DFT (r2SCAN) predicts that cadmium substituting for bismuth (Cd_Bi) in RhPdBi4 [P4/mmm, No. 123] (1 in every 16 substituted) has a substitution energy of 0.21 eV.

r2SCAN+D3(BJ) gives tin substituting for germanium (Sn_Ge) in rutile GeO2 (1 in every 16 substituted) a substitution energy of 0.44 eV.

DFT-PBEsol gives a (001) film of ZrAuAl2 (about 13 Å thick (on the ordered crystal's own axes)) a lattice constant a of 4.089 Å, a lattice constant b of 10.23 Å, a mean distance to the nearest neighbour of 2.653 Å and a height between the outermost atoms of 12.52 Å.

hybrid DFT (HSE06) predicts that SrCaTe4 (100) [P4/nbm, No. 125] (d_slab = 6.8 Å) has an electron affinity of 3.69 eV.